First-principles data

formula  symmetry  system  functional  remark  result
Si-I  -  Ga–Ga defect pair (Ga_{Si}–Ga_{Si}), charge -1, spin 1/2, about D3d symmetry, nucleus: Si with 4 Si at 2.34 to 2.36 Å, 3.88 Å from the atom with the most spin, mean of 12 alike  HSE  the isotropic part lacks core polarization  weakest principal silicon-29 hyperfine coupling 0.88 MHz; intermediate-magnitude principal value of the ²⁹Si hyperfine tensor 1.04 MHz; ²⁹Si principal hyperfine coupling constant of largest magnitude 1.40 MHz
amorphous In-Zn-O with In:Zn = 1:3  -  In atom (neighbours O at 2.11, 2.14, 2.15, 2.19 and 2.23 Å; nearest metal Zn at 3.05 Å; 1.65 Å from the defect) at an O vacancy (charge +2; the missing O was bonded to 2 In and 2 Zn; nearest metals In at 1.6 Å, Zn at 2.8 Å, In at 2.8 Å, Zn at 3.2 Å and Zn at 3.2 Å)  LAK ΔSCF on r2SCAN geometries  not checked against measurements; a learned potential made the glass; includes a lasting rearrangement of the glass; without the cell's charged background, about 0.2 eV higher per unit of positive charge  In 3d XPS binding energy shift vs. the mean over In atoms in the defect-free film 0.58 eV
the reaction CHC* + O* → C2* + OH* on Rh(211)  -  -  harmonic transition-state theory on rev-vdW-DF2  this method missed its lab check on barriers  log10 of the forward reaction rate per site in s⁻¹ at unit coverages and 200 °C -7.1; log10 of the forward reaction rate per site in s⁻¹ at unit coverages and 300 °C -3.5; log10 of the forward reaction rate per site in s⁻¹ at unit coverages and 400 °C -1.0; log10 of the reverse rate coefficient in s⁻¹ per surface site at 300 °C, for unit coverages of the reacting species -1.5
an O vacancy near the interface of amorphous SiO2 on amorphous InGaZnO4  -  1.2 Å into the amorphous InGaZnO4 from interface 2  HISS  one site in one model; a metastable level in HSE06; the glass itself may hold the carrier; an unsure charge correction; the same calculation in HSE06 missed its lab check  thermodynamic charge-state transition energy (-1/-2) measured from the valence band top of amorphous InGaZnO4 3.24 eV
WOF4* dissociation to WOF3* + F* at the (110) surface of tungsten  -  -  r2SCAN+rVV10//rev-vdW-DF2  this method puts whole depositions too far uphill  ΔrE for separately adsorbed species -0.80 eV
Ru_Al substitutional defect at the Σ7 (321)[-111] symmetric tilt GB in RuAl (CsCl type)  -  on an Al site 1.5 Å from the boundary plane, one antisite atom per 1.00 nm²  r²SCAN  not checked against measurements  segregation energy E_seg (zero: solute substituting in bulk RuAl, negative: bound) -0.13 eV
short-circuited TiN(111)/GaN(0001)/TiN(111) capacitor with a wurtzite film and Ti-terminated electrodes  -  single-domain film of 8 cation layers, sharp interfaces, rocksalt TiN electrodes strained to the film lattice  HSE06 band edges on the r2SCAN+rVV10 line-up  this method missed its lab check; the electrode is strained by up to 6.6%; carriers spilled into the film in r2SCAN+rVV10, so barriers and fields reflect a pinned band edge, not the interface; in GaN, electron barriers came out too high and hole barriers too low  Schottky barrier for electrons ΦBn (P away from the contact) 0.34 eV; Schottky barrier for electrons ΦBn (P toward the contact) 1.14 eV; hole Schottky barrier height with polarization pointing away from the interface 2.90 eV; hole barrier Φh at the interface with positive bound polarization charge 2.11 eV
polar orthorhombic (Pca21) Hf0.75Zr0.25O2 with Sr on 3.12% of the cation sites and compensating vacancies on 1.56% of the O sites  -  stress-free, one quasi-random Hf23Zr8SrO63 cell, single domain, axis 1 the long one and 3 along the polarization as counted from fluorite  GGA-PBEsol  not checked against measurements  stress-form piezoelectric constant (e33) -1.37 C/m2; stress-form piezoelectric constant (e31) -1.39 C/m2; stress-form piezoelectric constant (e32) -1.56 C/m2; stress-form piezoelectric constant (e15) -0.23 C/m2; stress-form piezoelectric constant (e24) 0.62 C/m2
amorphous HfO2 on an amorphous In2O3 substrate  -  model's 38 O atoms bonded to three Hf in the amorphous HfO2 in a stack  PBEsol on HSE06 geometries  atoms' shifts narrowly missed their lab check; one small model of the interface; includes this model's interface dipole  ⟨ΔEB⟩ of O 1s (initial state, zero at the mean line inside the amorphous In2O3) -0.32 eV; lowest value of the initial-state O 1s core-level shift (CLS) with the mean line inside the a-In2O3 layer taken as zero -0.77 eV; highest O 1s core-level BE shift excluding final-state effects, referenced to the mean line inside the amorphous In2O3 0.14 eV
gaseous Pb(OH)3  -  name: trihydroxolead  ωB97X-D3(BJ)  -  ZPE correction 1.025 eV; smallest harmonic wavenumber 84 1/cm; ω_max (harmonic) 3848 1/cm
Ba3Pt4Al4  Cmcm, No. 63  structure optimized with r2SCAN, axes chosen so that c > a > b  LAK  -  product of bulk resistivity and electron mean free path for current along a, with constant mean free path 26.5 ×10⁻¹⁶ Ω m²; (ρ₀λ)_b, constant mean free path 35.7 ×10⁻¹⁶ Ω m²; product of bulk resistivity and electron mean free path for current along c, with constant mean free path 24.5 ×10⁻¹⁶ Ω m²; constant-mean-free-path ρλ (harmonic mean over the three principal axes) 28.2 ×10⁻¹⁶ Ω m²
zinc-blende InP  -  substitutional Na impurity at the In site (Na_{In}), defect charge -2, carrier-phonon scattering not included  PBEsol (partly with r2SCAN force constants) + T-matrix and Boltzmann transport  the same calculation in r2SCAN missed its lab check on dopants that give free carriers; the defect's scattering is probably a little low  defect concentration for a 10% reduction in lattice thermal conductivity at room temperature 9.3e+17 per cm³; defect concentration for a 50% reduction in lattice thermal conductivity at room temperature 2e+19 per cm³
wurtzite GaN  P63mc  vacancy of Ga next to interstitial F, charge +1, spin 3/2, about C3v symmetry, nucleus: Ga with 4 N at 1.93 to 1.94 Å, 1.93 Å from the atom with the most spin, mean of 3 alike  HSE  a state with opposed spins is lower; the ground state is unsure  ⁶⁹Ga quadrupole coupling constant 11.2 MHz; EFG asymmetry parameter η 0.07; spin density integrated over the atom's Voronoi cell -0.001 electrons; site-projected net spin of s character (PAW sphere) -0.006 electrons; spin-up minus spin-down p occupation in the atom's PAW sphere -0.010 electrons; d-projected spin magnetization within the atom's PAW sphere 0.011 electrons
interstitial F in a stack of monoclinic HfO2(010) between TiN(001) electrodes with 7.5 extra O per nm²  -  N = 9.4×10¹³ cm⁻², 0.6 Å from the electrode's outermost plane at interface 1  GGA-PBEsol  one site in one model; includes a wider rearrangement of the stack; not checked against measurements  E_f(EF,electrode) relative to molecular F2 -2.40 eV
clean C54 TiSi2(001) surface  -  surface Ti atom (bonded to H and 8 Si, and to C and Al of the adsorbate; 0.1 Å above the adsorbate-free surface's top heavy atom) beside intact adsorbed AlEt3, at a coverage of 0.64/nm²  r2SCAN ΔSCF on r2SCAN+rVV10 geometries  its lab check passed, but had no case like this; the thin slab distorts; the surface is metastable, as it has a lower form  binding energy offset of the titanium 2p3/2 photoemission peak from the substrate's own peak 0.72 eV; Ti 2p3/2 core-level shift excluding final-state screening, relative to the same line of the substrate 1.08 eV; ΔBE_final(Ti 2p3/2) vs. substrate peak -0.36 eV
TiN(111), with a full layer of O in the places of the next N  -  surface Ti atom (bonded to 3 O and 3 N; 0.9 Å below the surface's top heavy atom; one of 12 alike)  r2SCAN on r2SCAN+rVV10 geometries  an idealized termination  initial-state Bader charge of Ti (no core hole) 2.06 e; Bader charge on core-ionised Ti, counting the hole's positive charge 1.68 e
reaction C2* → 2 C* on Ru(0001) precovered with 11.8 F per nm²  -  slab area 1.02 × 10⁻¹⁴ cm² per cell  rev-vdW-DF2  this method missed its lab check on clean surfaces' barriers; the barrier may be too high, as the path starts above the reactants' lowest state  reverse activation barrier from the separately adsorbed products 1.85 eV; change in transition-state energy from the clean surface, with both energies relative to the gas 2.92 eV
gaseous HfCp2F  -  name: bis(cyclopentadienyl)fluorohafnium  PBE0-D3(BJ)//ωB97X-D3(BJ)  not checked against measurements  IE_v 5.87 eV; adiabatic ionization potential 5.82 eV; adiabatic electron affinity EA_ad 0.15 eV; vertical electron detachment energy of the anion 0.23 eV
scandium-doped bulk AlN in the graphite-like hexagonal phase (sheets held planar, 16.7% doping on a cation basis, dopants filling neighboring sheets one by one)  -  Al40Sc8N48 cell at its equilibrium lattice parameters  r2SCAN+rVV10  -  lattice constant a 3.376 Å; c-axis lattice constant 4.181 Å
the gas-phase reaction cyclo[C(CH(CH3)2)CH2CH2CH(CH3)CH2CH] → cyclo[C(CH(CH3)2)CH2CH2CH(CH3)CHCH] + H  -  -  rev-vdW-DF2//PBE0-D3(BJ)  not checked against measurements  ΔrH(298 K) 337.9 kJ mol⁻¹
the gas-phase ion-pair formation e⁻ + SbOBr2 → SbOBr⁺ + Br⁻ + e⁻  -  -  B2GP-PLYP-D3(BJ)//ωB97X-D3(BJ)  not checked against measurements  thermodynamic energy threshold E_thr at 0 K 7.69 eV
MgO  Fm-3m  Gd on Mg's site, with the pure elements as reservoirs  rev-vdW-DF2 with HSE06 band edges  the guest's 4f shell is frozen; not checked against measurements  formation energy for EF in the middle of the band gap 0.60 eV; stable charge state q at midgap EF 1 e
gaseous Zr(NMe2)⁺  -  rearranged, cation of: (dimethylamido)zirconium  ωB97M-V//ωB97X-D3(BJ)  -  GS spin multiplicity 3
BuSH adsorbed on amorphous SiO2 with 2.1 OSiMe3 and 2.1 OH per nm²  -  coverage 0.69 per nm², intact  HSE06-D3//r2SCAN+rVV10  not checked against measurements; one small patch, and a learned potential made the glass; the surface is metastable, as it has a lower form  adsorption energy E_ads (negative = exothermic) -0.71 eV
gas-phase reaction Mo(OEt)5 → Mo(OH)(OEt)4 + C2H4  -  -  transition-state theory on ωB97M(2)//PBE0-D3(BJ)  not checked against measurements  log10 k∞ (s⁻¹) at 200 °C -12.5; log10 k∞ (s⁻¹) at 300 °C -8.0; log10 k∞ (s⁻¹) at 400 °C -4.8
single gas-phase pair of neutral Ga and Pb atoms  -  lowest-energy state found, separate α and β spatial orbitals  scalar-relativistic r2SCAN  -  number of unpaired electrons (nα − nβ) at r = 0.35 Å 3; number of unpaired electrons (nα − nβ) at r = 0.45 Å 1; number of unpaired electrons (nα − nβ) at r = 0.5 Å 1; number of unpaired electrons (nα − nβ) at r = 0.6 Å 1; number of unpaired electrons (nα − nβ) at r = 0.7 Å 1; number of unpaired electrons (nα − nβ) at r = 0.8 Å 1
gas-phase DEA reaction MgClI + e⁻ → MgI⁻ + Cl  -  -  PBE0-D3(BJ)//ωB97X-D3(BJ)  not checked against measurements  thermodynamic energy threshold E_thr at 0 K 2.89 eV
Ti2InC  P63/mmc  -  LAK  not checked against measurements  SF, summed over both spins 15.6 Å⁻²; mean Fermi velocity vF 5.55 ×10⁵ m/s; density of states at the Fermi level 0.270 states/(eV atom)
Pt adatom on freestanding N-doped divacancy graphene with 4 N atoms substituted at the vacancy edge  -  -  r2SCAN+rVV10  this method missed its lab check  E_bind at the most favourable binding site, free-atom reference, positive when bound 8.19 eV; energy at the most stable site relative to bulk Pt -2.08 eV; energy of the lowest-energy site referenced to the adatom on the pristine sheet -6.44 eV
AlH + O⁺ + 2e⁻ channel in the electron ionization of gas-phase Al(O)H  -  -  B2GP-PLYP-D3(BJ)//ωB97X-D3(BJ)  not checked against measurements  thermodynamic energy threshold E_thr at 0 K 18.91 eV
amorphous Ga-Zn-O with Ga:Zn = 5:1  -  O atom (bonded to 2 Ga and 1 Zn at 1.85 to 2.08 Å), undefected host, quenched structure no. 2  HSE06 on r2SCAN geometries  such values missed their lab check; a learned potential made the glass  ¹⁷O quadrupole coupling C_Q (eQV_zz/h) 5.72 MHz
amorphous Si3N4 with 4.3 × 10¹⁴ F/cm² and 4.3 × 10¹⁴ NH/cm²  -  reaction N-H* + MoCl5 → N-MoCl4* + HCl, 1.16 nm² supercell, gas pressure 10 Pa  transition-state theory on HSE06-D3(BJ)//r2SCAN+rVV10  r2SCAN+rVV10 missed its lab check on sticking probabilities; its edge-sharing tetrahedra may be unusually reactive; one patch of a glass that a learned potential made; the slab has a lower form  Arrhenius activation energy at 250 °C, relative to the adsorbed state 0.77 eV; log10 of the rate constant from the adsorbed state in s⁻¹ at 250 °C 5.7; log10 of the reverse rate constant in s⁻¹ at 250 °C 3.2; log10 of the fraction of impinging molecules that react at 250 °C -1.9